BePbZn6S8 in Cm, neutral Be on the Zn site (site 1 of 6), supercell size: 32 atoms
functional: DFT-r2SCAN
avg. 1NN radial relaxation around the defect (+ outward, − inward): -0.148 Å
largest displacement of a host atom: 0.166 Å

EuIr2Si2 (100) surface in I4/mmm, 8.1-Å-thick slab
functional: SevenNet-l3i5 (machine-learned potential)
surface energy per unit area: 1.48 J/m2

ScNiSn (110) surface in F-43m, 10.8-Å-thick slab
functional: r²SCAN+rVV10
remark: doubtful: it includes the strain energy of another functional's geometry
surface energy per unit area: 1.55 J/m2

Pt9Ag2Au4 in P-1
functional: PET-OMAD-S (machine-learned potential)
bulk elastic modulus: 215 GPa